Simulation summary

Task: estimate the r2SCAN result for a-B₀.₇Si₀.₁₆Al₀.₁₄O₁.₅₈ (remark: a learned potential made the glass).
Answer: static dielectric constant 3.91

Q: What does r2SCAN give for a-S₀.₆₁Sb₀.₂₁Si₀.₁₈ (remark: a learned potential made the glass)?
A: The static dielectric constant is 10.4.

Task: estimate the r2SCAN result for a-Ti₀.₄₅Hf₀.₃₁W₀.₁₅Ta₀.₀₉O₂.₁₉ (remark: a learned potential made the glass).
Answer: static dielectric constant 20.2

Q: What does r2SCAN give for a-Al₀.₅₂Si₀.₄₈O₁.₇₄ (remark: a learned potential made the glass)?
A: The static dielectric constant is 5.96.

Task: estimate the r2SCAN result for a-Sn₀.₅₂In₀.₃₁Si₀.₁₁Ga₀.₀₆O₁.₈₁ (remark: a learned potential made the glass).
Answer: static dielectric constant 12.9

Task: estimate the r2SCAN result for amorphous Hf54Al28La18 oxide (remark: a learned potential made the glass).
Answer: static dielectric constant 17.2

Task: estimate the r2SCAN result for amorphous Ge50S30Se20 (remark: a learned potential made the glass).
Answer: static dielectric constant 19.9

Task: estimate the r2SCAN result for amorphous Zr65La35 oxide (remark: a learned potential made the glass).
Answer: static dielectric constant 23.6